Formula, Space group, System, Functional, Remark, Result
the product complex of the gas-phase ligand exchange Al(N(CH3)2)3 + BH3 → AlH(N(CH3)2)2 + BH2N(CH3)2, -, singlet, ωB97X-D3(BJ), -, B–N separation for the bond created by the reaction 1.61 Å; B-N MBO (bond formed on reaction) 0.72
c-boron nitride, -, "B_i, charge +2, spin 1/2, about C3v symmetry, nucleus: B with 3 N at 1.48 Å and 3 B at 1.72 Å, part of the defect and with the most spin", HSE, this charge is never the stable one; in a test radical the isotropic part was over 25% off the all-electron value, A(¹¹B) principal value (smallest in magnitude) 7.79 MHz; ¹¹B principal hyperfine component A2 (intermediate in magnitude) 7.79 MHz; largest-magnitude principal value of A(¹¹B) 165 MHz; core contribution to A_iso(¹¹B) -82.7 MHz
hexagonal Pt3Tl2, P6_3/mmc, structure optimized with r2SCAN, PBEsol + Boltzmann transport with a constant mean free path, the same calculation in r2SCAN missed its lab check; the mean Hall coefficient's sign depends on the scattering that is assumed, "ordinary Hall coefficient R0 at 295 K in a weak field parallel to a (negative for electron-like carriers) -34.3 ×10⁻¹⁰ m³/C; low-field ordinary Hall coeff. (295 K, B ∥ c, n-type negative) 48.1 ×10⁻¹⁰ m³/C; direction-averaged ordinary low-field Hall coefficient RH at 295 K (negative for electrons) -6.80 ×10⁻¹⁰ m³/C"
amorphous InGaZnO_x (In/Ga/Zn molar ratio 1/3/6), -, "O atom (bonded to 1 In, 1 Ga and 1 Zn at 1.82 to 2.09 Å), quenched structure 4, no defects", HSE06 on r2SCAN geometries, such values missed their lab check; a learned potential made the glass, ¹⁷O quadrupolar coupling constant C_Q 5.12 MHz
Rh_5 cluster on the clean AlN(10-10) surface, -, "most stable configuration found, no reaction with the surface", rev-vdW-DF2, "the same calculation in r2SCAN+rVV10 missed its lab check; a larger cell may hold a lower, longer shape", "energy gain per atom on clustering of isolated adatoms (positive if clustering is favorable) 0.93 eV; binding energy of one atom to the rest of the adsorbed cluster, relative to an isolated adatom (positive if bound) 1.41 eV; energy per atom relative to the bulk metal 1.51 eV; cohesive energy per atom of the adsorbed cluster, including its bonding to the surface, vs. free atoms (positive = bound) 4.61 eV; E_frag (3 + 2 atoms, fragments adsorbed) 1.17 eV"
"atomic F adsorbed on Si0.5Ge0.5(100)-(2×1), with one H on each dimer atom", -, coverage 0.82 per nm², r2SCAN+rVV10, not checked against measurements; one random arrangement of the alloy; a bond of the surface opens, adsorbate binding energy Eb (more negative = stronger binding) -3.92 eV; adsorption energy relative to ½ F2 -3.06 eV
gas-phase reaction MoF6 + cyclo[NHSiH2NHSiH2] → Mo(NHSiH2NHSiH2F)F5, -, second reactant: a molecular model of a silazane ring of two Si; surface modeled: silicon nitride, r2SCAN-D4//ωB97X-D3(BJ), not checked against measurements; a structure keeps a stray imaginary mode, ΔH_rxn at 298 K -151.0 kJ/mol
a free-standing (-111) film of 5 cation layers cut from monoclinic (P21/c) Hf0.5Zr0.5O2, -, "Hf and Zr in alternate planes, with 3 H2O taken up on each face per 44 Å² cell", r2SCAN+rVV10, not checked against measurements, "cation layer 1 effective coordination number (layers numbered from the surface, mean of top and bottom) 6.7; cation layer 2 effective coordination number (layers numbered from the surface, mean of top and bottom) 6.7; cation layer 3 effective coordination number (layers numbered from the surface, mean of top and bottom) 6.7"
cubic indium monophosphide (InP), F-43m, "CTB on (111), twin related by rotation about the plane normal, not by reflection", LDA on r2SCAN geometries, not checked against measurements, fault energy per unit area 10.4 mJ/m²
H_i in a-In-Ga-Zn-O (In:Ga:Zn = 5:1:3), -, 168-atom model no. 2, DD-PBE0 + transition-state theory with r2SCAN prefactors, "a learned potential made the glass; the activation energy is too high, to judge by measurements", "activation energy of diffusion for the defect in the +1 charge state, 100–400 °C 1.64 eV; log10 of the diffusion prefactor in cm²/s (charge +1, 100 to 400 °C) -0.1"
monoclinic hafnium dioxide, -, "C_O, O site, CN = 4 (Hf), d_avg = 2.20 Å, M = 0 μB (q = 0), 1 μB (q = -1)", r²SCAN, one charge is never the lowest (negative U); the spin is unsure; a lower electronic state was found; one vibration describes it poorly; from an extrapolated curve; such values missed their lab check, "Huang-Rhys parameter for charge state -1, from the relaxed geometry of charge state 0 100"
amorphous In-Ga-O with In:Ga = 2:1, -, "In atom (neighbours O at 2.04, 2.08, 2.16 and 2.51 Å; nearest metal In at 3.10 Å; 1.86 Å from the defect) with the most spin in its sphere at an O vacancy (charge +1; the missing O was bonded to 3 In and 1 Ga; nearest metals In at 1.9 Å, In at 2.1 Å, Ga at 2.2 Å, In at 2.7 Å and Ga at 3.3 Å)", LAK on r2SCAN geometries, not checked against measurements; a learned potential made the glass; the isotropic part lacks core polarization; this form is never the stable one in HSE06, ¹¹⁵In isotropic hyperfine coupling constant 3571 MHz; principal hyperfine parameter Aii of ¹¹⁵In (smallest in magnitude) 3471 MHz; principal value of A(¹¹⁵In) with the second-largest magnitude 3477 MHz; strongest principal hyperfine coupling to the indium-115 nucleus 3764 MHz